Computed values

orthorhombic AgHg4Br5 [Imm2] | r2SCANh | static dielectric constant ε_0 28.7
monoclinic HgCdP4 [Pc], (111) slab | r²SCAN (remark: may be polar) | specific surface energy 0.60 J/m2
monoclinic Sr2Cu7O9 [P2/m] | HSE | computed band gap 3.13 eV
monoclinic Ge2O3F2 [C2/c] | r²SCAN | mass per unit volume 5.56 g cm⁻³ | decomposition energy (negative if stable) 50 meV per atom | cohesive energy 4.56 eV/atom
T′-lanthanum copper oxide, start: r²SCAN | spin-polarised G0W0 from r2SCAN | lowest empty d level relative to the conduction band minimum (G0W0 on top of r²SCAN) 0.00 eV
PaUTi [P-3m1] | r²SCAN | mean atomic volume 20.0 Å^3/atom
triclinic Mn3TiO8 [P-1] | r2SCAN+U | B_0 180 GPa
tetragonal Ti5Sn2H8 [I4/mmm] | r²SCAN | mean atomic volume 10.2 Å^3/atom